Calculations on TaNbCN (Pmm2) (superlattice period 1 + 1) with MACE-MPA-0 (machine-learned potential) yield a formation energy per atom of -0.64 eV atom⁻¹.
With r2SCAN, we obtain for WMoP2Sb2 (Cm) a formation energy per atom of -0.07 eV atom⁻¹.